Simulation summary

Within the study of adsorption in HSE06+D4 (starting from r²SCAN's structures), a (011)-oriented magnesium chromate surface (#63) is found to have a HSE06-D4 adsorption energy of NH3 of -1.21 eV.
Within the study of adsorption in HSE06+D4 (starting from r²SCAN's structures), a (110)-oriented cubic perovskite LAO surface is found to have a HSE06-D4 adsorption energy of NH3 of -1.27 eV.
A (0001) slab of Cs2TiW3O12 (cesium titanium tungsten oxide) (#166) was studied in the study of adsorption in HSE06+D4 (starting from r²SCAN's structures), where its HSE06-D4 adsorption energy of NH3 equals -1.53 eV.
a (110)-oriented LiGe2N3 surface (#36) was studied in the study of adsorption in HSE06+D4 (starting from r²SCAN's structures), where its HSE06-D4 adsorption energy of NH3 equals -1.66 eV.
Within the study of adsorption in HSE06+D4 (starting from r²SCAN's structures), a (110)-oriented LiNiSbO4 surface (#91) (slab: large) is found to have a HSE06-D4 adsorption energy of NH3 of -1.09 eV.